compound; space group; theory; enthalpy of mixing ΔH_mix from the P42/mnm end members CdTe and HgTe [meV/atom]
ordered Cd0.25Hg0.75Te; Amm2, no. 38; MS-PBEl; 4.004
CdHgTe2; Pmn21; DFT-PBEsol; 4.436